LiNa3O2 (space group Pn-3m, No. 224) / DFT (LDA) (remark: doubtful: the cell and its end members may not have kept one structure) / energy relative to the composition-weighted average of Na2O and Li2O in their Fm-3m forms: 98.48 meV/atom
Li7NaO4 (space group P-43m, No. 215) / DFT (LDA) / energy relative to the composition-weighted average of Na2O and Li2O in their Fm-3m forms: 69.48 meV/atom